When an As-on-In substitution in GaInO$_4$Zn (#160) (ordered approximant, +2 charged defect, excl. free-carrier scattering, directional avg.) is calculated with r2SCAN + T-matrix and Boltzmann transport (remark: this method missed its lab check on dopants that give free carriers; the defect's scattering is probably a little low; the real, disordered material conducts heat much less well), the phononic thermal conductivity at 300 K with 1 × 10¹⁷ defects per cubic centimeter is 24.8 W m⁻¹ K⁻¹, the lattice thermal conductivity at 300 K for a defect concentration of 1 × 10¹⁸ cm⁻³ is 24.7 W m⁻¹ K⁻¹, the phonon thermal conductivity at 300 K and a defect density of 1 × 10¹⁹ cm⁻³ is 24.3 W m⁻¹ K⁻¹, the κ$_{latt}$(300 K) at a defect concentration of 1×10²⁰ cm⁻³ is 21.4 W m⁻¹ K⁻¹ and the k$_L$ (300 K, defect conc. 1e21 cm⁻³) is 13.5 W m⁻¹ K⁻¹.
We ran r2SCAN + T-matrix and Boltzmann transport on Au on Ga's site in wurtzite GaN (P63mc) (charge +1, 3 unpaired electrons, no free-carrier scattering, averaged over directions) (remark: this method missed its lab check on dopants that give free carriers; the defect's scattering is probably a little low; leaves out scattering by the defect's spin or reorientation) and found that its phononic thermal conductivity at 300 K with 1 × 10¹⁷ defects per cubic centimeter is 238 W m⁻¹ K⁻¹, its lattice thermal conductivity at 300 K for a defect concentration of 1 × 10¹⁸ cm⁻³ is 226 W m⁻¹ K⁻¹, its phonon thermal conductivity at 300 K and a defect density of 1 × 10¹⁹ cm⁻³ is 180 W m⁻¹ K⁻¹, its κ$_{latt}$(300 K) at a defect concentration of 1×10²⁰ cm⁻³ is 86.8 W m⁻¹ K⁻¹ and its k$_L$ (300 K, defect conc. 1e21 cm⁻³) is 26.5 W m⁻¹ K⁻¹.